Computed values

[HSE06 on r²SCAN+rVV10 geometries] Ca-Sn co-doped wurtzite AlN with 16.7% Ca and 16.7% Sn on the cation sites, unstressed, disorder represented by a single Al₃₂Ca₈Sn₈N₄₈ quasirandom cell (remark: this method missed its lab check): computed band-gap energy (counting any defect levels) = 2.17 eV
[r²SCAN molecular dynamics] monolayer MoS₂, one impact of a neutral 25 eV C atom, normal incidence, impact parameters 1.44 Å and 1.89 Å to two topmost S atoms, T = 0 K (remark: not checked against measurements; one trajectory, not a mean): final count N_broken of broken slab bonds = 0.00
[r²SCAN with semicore states] amorphous InGaZnO_x (In/Ga/Zn molar ratio 2/1/3), Zn atom (bonded to 4 O at 1.94 to 2.14 Å), defect-free quenched configuration #3 (remark: such values missed their lab check; a learned potential made the glass): ⁶⁷Zn C_Q = -22.6 MHz
[r²SCAN molecular dynamics] InGaAs₂, In primary knock-on atom (PKA), CuAu-ordered zinc-blende lattice, recoiling atom coordinated by 4 As, 144-atom supercell at 0 K, launched roughly 3° away from [1̄1̄1̄] (67° from the nearest bonded neighbour), 2.1 Å impact parameter on the As atom 4.3 Å ahead, one trajectory, recoil energy 9.09 eV (remark: may be off, as a trajectory didn't conserve energy well): minimum Ga–In distance reached in the cell = 2.69 Å, minimum In–In distance reached in the cell = 2.70 Å
[harmonic transition-state theory on RPBE//rev-vdW-DF2] the reaction SiCl4* → SiCl3* + Cl* on Ni/Si-terminated NiSi(111) precovered with 1.9 acac per nm², 1.54 nm² cell, acac: acetylacetonate (remark: the barrier may be too low, as DFT didn't follow the whole path; may be too fast, as any rise to the separated fragments isn't counted): log10 of the reactive sticking coefficient at 300 °C, neglecting site blocking by the layer = -12.4
[harmonic transition-state theory on RPBE//rev-vdW-DF2] cleavage of Si₂H₆* into SiH₃SiH₂* + H* on a NbSi₂(101̄2) slab terminated by Si and pre-covered by 7.8 CH₃O per nm², in-plane cell area 1.53 nm² (remark: the surface itself rearranges; the barrier may be far too high, as the top wasn't joined to the reactant; no saddle, as the path falls straight to the products): log10 of the reactive sticking coefficient at 300 °C, neglecting site blocking by the layer = -24.7
[optB88-vdW//rev-vdW-DF2] elementary step SiCl₄(ads) → SiCl₃(ads) + Cl(ads) on PF₃-precovered (2.9 nm⁻²) δ-Ni₂Si(100) with Ni termination, indexed in the b < a < c setting, in-plane cell area 1.05 nm² (remark: the same calculation in rev-vdW-DF2 missed its lab check on clean surfaces' barriers; the layer rearranges into a higher form than its reference, and a lower one may exist; the saddle is mainly another motion than the bond's breaking; the clean surface's value is doubtful): transition-state destabilisation relative to the clean surface, both energies referenced to the gas (positive = less stable) = 0.20 eV
[LAK on r²SCAN geometries] amorphous InGaZnO_x (In/Ga/Zn molar ratio 3/2/1), O atom (bonded to 1 In, 1 Ga and 1 Zn; 3.23 Å from the defect) at an O vacancy (charge 0; the missing O was bonded to 2 In and 2 Ga; nearest metals Ga at 1.7 Å, Ga at 1.8 Å, In at 2.0 Å, In at 2.4 Å and In at 3.5 Å) (remark: such values missed their lab check; a learned potential made the glass; includes a lasting rearrangement of the glass): C_Q(¹⁷O) = 4.41 MHz
[transition-state theory on RPBE with r²SCAN+rVV10's prefactor] single Ir adatom at an A step (with a square microfacet) of Ag(111) (remark: the same calculation in r2SCAN+rVV10 missed its lab check on barriers; the adatom is metastable, as it's lower once it enters or rearranges the surface): per-path rate constant for adatom hopping on the terrace at 25 °C = 8.1e+09 s⁻¹, per-path rate constant for adatom hopping on the terrace at 100 °C = 2.3e+10 s⁻¹
[r2SCAN] Ca-doped polar orthorhombic Hf₀.₇₅Zr₀.₂₅O₂ (Pca2₁) with Ca on 6.25% of cation sites and charge-compensating vacancies on 3.12% of O sites, fully relaxed (zero stress), one Hf₂₃Zr₇Ca₂O₆₂ SQS realization, single ferroelectric domain, Voigt axes 1 ∥ long lattice vector and 3 ∥ P counted from fluorite (remark: not checked against measurements): piezoelectric strain constant d33 = -1.3 pm/V, piezoelectric strain constant d31 = -2.1 pm/V, piezoelectric strain constant d32 = -2.7 pm/V, piezoelectric strain constant d15 = -2.8 pm/V, piezoelectric strain constant d24 = 6.4 pm/V, d33,f piezo coefficient of a clamped thin film (c-axis direction) = -2.78 pm/V
[harmonic transition-state theory on r²SCAN+rVV10//rev-vdW-DF2] reaction [CH3][N]1[SiH]2[N]([CH3])[C]12[CH3]* → [CH3][N]1[Si]2[N]([CH3])[C]12[CH3]* + H* on Ni(111) (remark: the same calculation in rev-vdW-DF2 missed its lab check on barriers; it probably has a faster way to split): log10 kb (s⁻¹ per site, unit coverages) at 300 °C = 10.6, log10 of the reaction probability per gas-surface collision at 300 °C = 0.0
[harmonic transition-state theory on r²SCAN+rVV10//rev-vdW-DF2] the reaction Rh(acac)3* → Rh(acac)2* + acac* on Rh(111) precovered with 1.3 acac per nm², 1.57 nm² cell, acac: acetylacetonate (remark: the same calculation in rev-vdW-DF2 missed its lab check on clean surfaces' barriers; the energy of spin polarization is rev-vdW-DF2's; any barrier to entering the layer is left out; DFT didn't follow the whole path; the slab's lower magnetic state isn't used; may be too fast, as any rise to the separated fragments isn't counted; further bonds break past the saddle): log10 of the reactive sticking coefficient at 300 °C, neglecting site blocking by the layer = -4.7